Q: What does DFT (r2SCAN) give for Sc2Hf2O7 in C2/m?
A: The incompressibility K is 110 GPa.

Q: What does DFT (r2SCAN) give for Mo6SbS8 in R-3?
A: The avg. Bader vol. (Mo) is 13.2 Å³, the avg. Bader vol. (Sb) is 22.5 Å³ and the avg. Bader vol. (S) is 21.9 Å³.